First-principles data

monoclinic NbTaP4 in Cm, P_Ta^{×} defect, supercell of 36 atoms | PBEsol | calculated energy gap between occupied and unoccupied states: 0.000 eV